NbSi2 in P6222, Cu migration by the vacancy mechanism, on Si's site, paired with a vacancy of Si by r²SCAN -> QTAIM (Bader) net atomic charge of Cu at the saddle point -0.15 e, m_Cu at the TS 0 μ_B, relaxation volume ΔV_rel at the transition state 0.6 Å³, minimum Cu-Nb distance at the transition state 2.55 Å, minimum Cu-Si distance at the transition state 2.60 Å